* near-interface C_O after H addition in a stack of amorphous Al2O3 on (001)-oriented bixbyite In2O3, 6.2 Å deep in bixbyite-phase In2O3, relative to interface 1: HSE06 (remark: one site in one model; the passivant doesn't stay bonded at the defect; includes a wider rearrangement of the stack; an unsure charge correction; its depth differs with its charge; this method missed its lab check) +7/+5 transition level above the VBM of bixbyite In2O3 2.02 eV, +5/+3 transition level above the VBM of bixbyite In2O3 2.11 eV